DFT results

4H-SiC, aluminum substituting for silicon, 4H polytype, charge -1, C3v symmetry, atom: the defect's Al, with 4 C as neighbours / RPBE at r2SCAN's lattice / highest local vibrational mode (LVM) frequency with only this atom allowed to move: 446 1/cm